Simulation summary

formula & space group & method & refractive index at 589 nm (at 48° from c) & refractive index at 589 nm (at 30° from a) & refractive index at 589 nm (along b) \\
\hline
EuHfO3Cl & C2/m, no. 12 & r2SCAN shifted to the HSE06 gap & 1.89 & 1.94 & 2.02 \\